AsGa₄NP₂ (space group Cm), uniaxial strain ∥ [001]: -1.5% | PBEsol+D3 | computed band gap: 0.00 eV
CsMg2Cu2As3 (space group Pmmm) | r²SCAN | lattice constant a: 3.953 Å | lattice constant b: 4.355 Å | lattice constant c: 10.89 Å | density: 4.722 g/cm³ | mean distance to the nearest neighbour: 2.685 Å | shortest distance from Mg to its first shell of neighbours: 2.558 Å
Co₇Rh (space group P-6m2), biaxially strained by +2.4% in the (11-20) plane, cell otherwise fixed | r²SCAN | net magnetic moment: 1.72 μB/atom
AsPPo₃ (space group P2/c), under biaxial strain of +2.25% in the (100) plane | SCAN+rVV10 | volume: 28.8 Å³/atom